## Ca2Ti2SnO8 (C2/m)
MACE-MPA-0+D3(BJ) (machine-learned potential) results
atomic volume: 13.0 Å^3/atom